First-principles data

[r²SCAN] Lu3CmS6 (P21/m): Lu 5d orbital occupancy per atom = 1.8, Lu 4f orbital occupancy per atom = 14, centre of gravity of the occupied Lu 4f states with respect to the top of the valence band = -4.16 eV, occupation number n_6d per Cm atom = 1.8, occupation number n_5f per Cm atom = 7.1, ε_5f − E_VBM (Cm, occupied states) = -2.77 eV